Simulation summary

PBEsol gives Li3SbNi2O6 in C2/m an E_form of -1.50 eV atom⁻¹. PBEsol predicts that a neutral indium-on-copper antisite defect (In_Cu) (site 3 of 3) in ZrCu9In2 in R-3m, #166 (pure-element reservoirs, 36-atom supercell) has a ΔEf of 0.50 eV.